First-principles data

Cs₃BS₃ (P2₁/c) | r²SCAN | enthalpy of formation -1.2 eV atom⁻¹
K₂Pb₂Te₃ (C2/c) | r2SCAN+rVV10 | modulus of elasticity in shear 8 GPa | Young modulus 21 GPa
NaGaSe₂ (I4/mcm) | r²SCAN | bulk modulus B 31 GPa
La4CuSb4 (P-43m), compare: mixture | LDA | LDA equilibrium volume 29.70 Å³/atom | E_form calculated within the LDA -1.104 eV atom⁻¹
Ti8Nb3SbO26 (P1) | r²SCAN | enthalpy of formation -3.0 eV atom⁻¹
Ag2InGaSe4 (I-4) | r2SCAN+rVV10 | density ρ 5.70 g/cm3 | decomposition energy ΔEd (compound minus competing phases) 1 meV/atom | E_coh 3.35 eV atom⁻¹
UReB₄ (Pmmm) | r²SCAN | enthalpy of formation -0.3 eV atom⁻¹
TbRhAl₂ (Cmcm) | r²SCAN | density ρ 6.98 g/cm3 | decomposition energy ΔEd (compound minus competing phases) 21 meV/atom | density of states at the Fermi level 0.58 per eV per atom
BiCu₁₅CdZn₈Ge₇S₃₂ (P1) | r2SCANh | enthalpy of formation -0.6 eV atom⁻¹
InGaS₃ (P6₁), (101̄1) facet | r²SCAN | surface energy 0.4 J/m^2
Sr₄Ta₄O₁₃(O₂) (Cm) | r2SCAN+rVV10 | volume per atom 13 Å³/atom
ScInAl₂O₆ (Pmc2₁), (010) facet | r²SCAN | surface energy 1.8 J/m^2